Calculated properties

alpha-GaN, Mo at an interstitial site, charge +2, spin 1, about Cs symmetry, nucleus: Ga with 4 N at 1.93 to 1.96 Å, 3.88 Å from the atom with the most spin
functional: HSE06
nuclear quadrupole coupling constant (NQCC) of gallium-69: 5.25 MHz
ηQ: 0.32
N↑ − N↓ in the atom's Voronoi cell: 0.013 electrons
l = 0 projected spin population in the atom's PAW sphere: 0.003 electrons
local p-channel spin population (PAW-sphere projection): 0.005 electrons
d-orbital spin population in the atom's PAW sphere: 0.003 electrons

hafnium zirconium oxide (HfZrO₄) (#7), Ga replacing Hf paired with Ta replacing Hf, polar orthorhombic phase, Hf and Zr in alternate (001) planes, charge -1, spin 1/2, about C1 symmetry, nucleus: Ga with 6 O at 1.94 to 2.24 Å, part of the defect, 3.69 Å from the atom with the most spin
functional: HSE06
nuclear quadrupole coupling constant (NQCC) of gallium-69: 8.83 MHz
ηQ: 0.76
N↑ − N↓ in the atom's Voronoi cell: 0.000 electrons

α-Al₂O₃, C replacing O paired with Ga replacing Al, charge +3, spin 1/2, about C1 symmetry, nucleus: Ga with 5 O at 1.91 to 2.05 Å and 1 C at 2.12 Å, part of the defect, 2.12 Å from the atom with the most spin
functional: DD-PBE0 on HSE06 geometries
nuclear quadrupole coupling constant (NQCC) of gallium-69: 19.3 MHz
N↑ − N↓ in the atom's Voronoi cell: 0.033 electrons

beta-Ga₂O₃, Li replacing Ga paired with an O monovacancy, charge +1, spin 1/2, on the Ga site with 4 O at a mean 1.84 Å and the O site with 3 Ga at a mean 1.91 Å, about C1 symmetry, nucleus: Ga with 4 O at 1.83 to 1.86 Å, 3.32 Å from the atom with the most spin
functional: PBEsol on HSE06 geometries
nuclear quadrupole coupling constant (NQCC) of gallium-69: 16.5 MHz
N↑ − N↓ in the atom's Voronoi cell: -0.001 electrons

rock-salt MgO, F replacing O paired with Ga replacing Mg, charge +1, spin 1/2, about C4v symmetry, nucleus: Ga with 5 O at 1.94 to 2.15 Å, part of the defect and with the most spin
functional: r²SCAN on HSE06 geometries
remark: this charge is never the stable one
nuclear quadrupole coupling constant (NQCC) of gallium-69: -23.3 MHz
N↑ − N↓ in the atom's Voronoi cell: 0.414 electrons

InGaZnO4 (P2/m), Re on Ga's site, Ga and Zn ordered in rows, charge +2, spin 1, about Cs symmetry, nucleus: Ga with 4 O at 1.85 to 1.91 Å, 3.26 Å from the atom with the most spin
functional: HSE06
nuclear quadrupole coupling constant (NQCC) of gallium-69: 11.6 MHz
ηQ: 0.81
N↑ − N↓ in the atom's Voronoi cell: 0.008 electrons
l = 0 projected spin population in the atom's PAW sphere: 0.004 electrons
local p-channel spin population (PAW-sphere projection): 0.004 electrons

wurtzite AlN, Ga replacing Al paired with a N interstitial, charge +1, spin 1, about Cs symmetry, nucleus: Ga with 4 N at 1.89 to 1.96 Å, part of the defect, 1.96 Å from the atom with the most spin
functional: DD-PBE0 on HSE06 geometries
nuclear quadrupole coupling constant (NQCC) of gallium-69: 47.7 MHz
N↑ − N↓ in the atom's Voronoi cell: 0.031 electrons

bixbyite In₂O₃, Ga replacing In paired with Ga replacing In, charge +1, spin 1/2, on the In site with 6 O at a mean 2.18 Å and the In site with 6 O at a mean 2.19 Å, about C1 symmetry, nucleus: Ga with 6 O at 1.97 to 2.09 Å, part of the defect, 2.08 Å from the atom with the most spin
functional: PBEsol on HSE06 geometries
nuclear quadrupole coupling constant (NQCC) of gallium-69: 13.2 MHz
N↑ − N↓ in the atom's Voronoi cell: -0.006 electrons